Simulation summary

crystal; space group; case; method; workfunction [eV]
Ge3S2Se3Te; -; nanosheet; PBE; 5.47
trigonal BaSi2; P-3m1; (11-20) surface, 8.2 Å film; PBE; 3.07
TiRh; R-3m; (11-20) surface, 10.2 Å film; vdW-DF-cx; 3.99
W5Mo2 intermetallic; C2/m; (110) slab, 12.9-Å-thick slab; vdW-DF-C09; 4.24